First-principles data

La2CoPtO6 (space group P21/c), spins ferromagnetic by r²SCAN → calculated band-gap energy 1.20 eV
GdPd2In3 (space group P6/mmm) by HSE06 → calculated band-gap energy 0.00 eV
Sn2Pb13Si (space group P3m1, No. 156) by HSE06 → calculated band-gap energy 0.00 eV
1T-NbSe2 (space group P-3m1, No. 164), +1.2% uniaxial strain along [1-100] by HSE06+D3(BJ) → calculated band-gap energy 0.00 eV; vs measured: unstrained NbSe2 (2H, P63/mmc): band gap = 0 eV (a metal, no gap)
TiRhCoGe (space group R3m), +1.6% biaxial strain in the (0001) plane by HSE06 → calculated band-gap energy 0.85 eV
Hf2Sn3S4Se6 (space group P3m1, No. 156), -1.5% biaxial strain in the (0001) plane by r²SCAN+D3(BJ) → calculated band-gap energy 0.58 eV
Mg4ZnSe5 (space group R-3m, No. 166), on the lattice of Cd4ZnSe5 by HSE06 → calculated band-gap energy 1.67 eV
TiMnAu6 (space group P4/mmm, No. 123) by LAK → calculated band-gap energy 0.00 eV